DFT results

1. *MoCl5 → *MoCl4 + *Cl on Mo(321) predosed with chlorine to 7.2 atoms nm⁻², supercell area of 1.11 nm²: harmonic transition-state theory on rev-vdW-DF2 (remark: this method missed its lab check on clean surfaces' barriers; the layer rearranges into a higher form than its reference, and a lower one may exist; the barrier may be too high, as the path starts above the reactants' lowest state; no saddle was found on the path) log10 of the forward rate constant in s⁻¹ at 200 °C 9.9, log10 of the forward rate constant in s⁻¹ at 300 °C 10.5, log10 of the forward rate constant in s⁻¹ at 400 °C 10.9
2. reaction Ru(cyclo[CCHCHCHCH])(Cp)* → Ru(Cp)* + cyclo[CCHCHCHCH]* on Ru(10-11): harmonic transition-state theory on rev-vdW-DF2 (remark: this method missed its lab check on barriers; an adsorbate's ring lies on the surface, and has nearly left its metal) log10 of the forward rate constant in s⁻¹ at 200 °C 7.0, log10 of the forward rate constant in s⁻¹ at 300 °C 8.0, log10 of the forward rate constant in s⁻¹ at 400 °C 8.7